Computed values

Compound, Symmetry, System, Functional, Remark, Result
trigonal BaSi2, P-3m1, +0.8% uniaxial strain along [11-20], PBEsol, -, "density of states within about 0.2 eV of the Fermi level 0.373 states/eV per atom; mean Fermi velocity 5.958 10⁵ m/s; energy relative to the unstrained cell 0.481 meV/atom; uniaxial stress, positive in tension 0.664 GPa"
HfTiGe, P4/nmm, using the HfTiSi cell parameters, PBEsol, -, density of states within about 0.2 eV of the Fermi level 0.771 states/eV per atom
Cs2KVI6, Fm-3m, -, AM05, "doubtful: the average over energy may be far from the value at the Fermi level itself, and can even change the other way", density of states within about 0.2 eV of the Fermi level 0.770 states/eV per atom
TiCuSiP, P4/nmm, using the ZrCuSiP cell parameters, PBEsol, -, density of states within about 0.2 eV of the Fermi level 0.275 states/eV per atom
B19 TiPd, Pmma, "-3.6% strain along [100], no Poisson relaxation", PBEsol, -, "density of states within about 0.2 eV of the Fermi level 1.176 states/eV per atom; mean Fermi velocity 2.880 10⁵ m/s; energy relative to the unstrained cell 17.58 meV/atom; uniaxial stress, positive in tension -10.98 GPa"
η-AuSn4, Ccce, "+2% biaxial strain in the (001) plane, other dimensions held", r2SCAN, -, "density of states within about 0.2 eV of the Fermi level 0.441 states/eV per atom; energy relative to the unstrained cell 8.376 meV/atom; mean in-plane stress, positive in tension 2.391 GPa"
VRh, Cmmm, "(001) biaxial strain, ε = -3%", MGGAC, -, density of states within about 0.2 eV of the Fermi level 0.527 states/eV per atom; mean Fermi velocity 3.192 10⁵ m/s
CuSnBiSb, Pm, -, LDA, -, density of states within about 0.2 eV of the Fermi level 0.348 states/eV per atom
ScRhAuSn, I-4m2, -, BEEF-vdW, doubtful: it relaxed to a cell whose proportions differ from the given one's by over 8%, density of states within about 0.2 eV of the Fermi level 0.603 states/eV per atom; mean Fermi velocity 4.575 10⁵ m/s
Y2Cr2C3, C2/m, -, PBEsol, -, density of states within about 0.2 eV of the Fermi level 0.651 states/eV per atom
Hf4Ir, Ibam, -, PBEsol, -, density of states within about 0.2 eV of the Fermi level 1.165 states/eV per atom
AlNi2Cu5, C2/m, external pressure of 15 GPa, r2SCAN, -, density of states within about 0.2 eV of the Fermi level 0.356 states/eV per atom
Mg2PtPd3, Cmmm, "(001) biaxial strain, ε = +2.25%", HSE06, -, "density of states within about 0.2 eV of the Fermi level 0.263 states/eV per atom; energy relative to the unstrained cell 2.773 meV/atom; mean in-plane stress, positive in tension 1.393 GPa"
MnFeRhGe, F-43m, "under biaxial strain of -2.4% in the (111) plane, other dimensions fixed", PBEsol, -, density of states within about 0.2 eV of the Fermi level 0.587 states/eV per atom; mean Fermi velocity 1.840 10⁵ m/s; spin polarisation near the Fermi level 91.90 %; largest spin moment on one atom 2.905 μB; magnetocrystalline anisotropy (positive for an easy axis) -0.015 meV/atom; magnetocrystalline anisotropy per volume (positive for an easy axis) -0.204 MJ/m³
Mg2ZnAl, P63/mmc, -, TPSS, -, density of states within about 0.2 eV of the Fermi level 0.327 states/eV per atom
VNi2Al, P4/mmm, +2% biaxial strain in the (001) plane, r2SCAN, -, "density of states within about 0.2 eV of the Fermi level 0.914 states/eV per atom; mean Fermi velocity 3.290 10⁵ m/s; energy relative to the unstrained cell 4.000 meV/atom; mean in-plane stress, positive in tension 3.118 GPa"
HgBeP, P63/mmc, using the NaBeP cell parameters, LDA, -, density of states within about 0.2 eV of the Fermi level 0.273 states/eV per atom
SrAg2Si2, I4/mmm, "(001) biaxial strain, ε = -1%", optB88-vdW, -, "density of states within about 0.2 eV of the Fermi level 0.287 states/eV per atom; energy relative to the unstrained cell 1.486 meV/atom; mean in-plane stress, positive in tension -1.140 GPa"
Sn2GeC, P-6m2, -, PBEsol, -, density of states within about 0.2 eV of the Fermi level 0.426 states/eV per atom
Nb7Mo, P4/mmm, -, r2SCAN, -, density of states within about 0.2 eV of the Fermi level 1.259 states/eV per atom
PtRu8, I4/mmm, -, r2SCAN, -, density of states within about 0.2 eV of the Fermi level 1.030 states/eV per atom
VCo3, Pm-3m, "under biaxial strain of +3% in the (111) plane, other dimensions fixed", PBEsol, -, "density of states within about 0.2 eV of the Fermi level 0.977 states/eV per atom; mean Fermi velocity 2.503 10⁵ m/s; energy relative to the unstrained cell 36.93 meV/atom; mean in-plane stress, positive in tension 17.73 GPa"
Rh2RuAl4, R3m, -, optB86b-vdW, "doubtful: the average over energy may be far from the value at the Fermi level itself, and can even change the other way", density of states within about 0.2 eV of the Fermi level 0.634 states/eV per atom
HfMnGaC, P-6m2, -, r2SCAN, -, density of states within about 0.2 eV of the Fermi level 0.494 states/eV per atom; spin polarisation near the Fermi level -31.71 %; largest spin moment on one atom 1.970 μB